DFT results

r²SCAN run on monoclinic LaO8SmTa2 in C2 (remark: with a line 81% as strong at 319 cm⁻¹) finished: frequency of the most intense Raman mode in the 120–400 cm⁻¹ range = 339 cm-1